Computed values

With LDA, we obtain for Ni4PdMn in F-43m (uudd state) a near-Fermi-level density of states (DOS, window half-width ≈ 0.4 eV) of 1.344 states/eV per atom, a highest spin moment of any atom of 3.446 μ_B and an energy relative to the ferromagnetically initialized state of 8.469 meV per Mn atom.
With GGA-PBEsol, we obtain for Al2In4N3Sb3 in P3m1 (in the In4Al2N3As3 lattice) a near-Fermi-level density of states (DOS, window half-width ≈ 0.4 eV) of 0.274 states/eV per atom.
Calculations on Ba6Zn2GaIn3 in Immm with r²SCAN yield a near-Fermi-level density of states (DOS, window half-width ≈ 0.4 eV) of 0.721 states/eV per atom.
Calculations on Nb4WMo3 in I4/mmm (I4/mmm order with 50% unlike pairs) with r²SCAN yield a near-Fermi-level density of states (DOS, window half-width ≈ 0.4 eV) of 0.683 states/eV per atom and a ΔE vs. P4/mmm order of 0.773 meV/atom.
With r²SCAN, we obtain for Ni4PdPt2 in R3m (ferromagnetic) a near-Fermi-level density of states (DOS, window half-width ≈ 0.4 eV) of 0.895 states/eV per atom, a spin polarization P close to the Fermi level of -60.45 % and a highest spin moment of any atom of 1.028 μ_B.
With rev-vdW-DF2, we obtain for PdPt3Te8 in R-3m (in the Pt3PdSe8 lattice) a near-Fermi-level density of states (DOS, window half-width ≈ 0.4 eV) of 0.431 states/eV per atom.
Calculations on Hf9Mg2CaP3 in P-3m1 with r²SCAN yield a near-Fermi-level density of states (DOS, window half-width ≈ 0.4 eV) of 0.604 states/eV per atom.
With GGA-PBEsol, we obtain for CuAl3W10Ti2 in Fmm2 (+3% (001) biaxial strain) a near-Fermi-level density of states (DOS, window half-width ≈ 0.4 eV) of 0.795 states/eV per atom, a strain energy of 40.23 meV/atom and a ⟨σ∥⟩ (tension positive) of 13.52 GPa.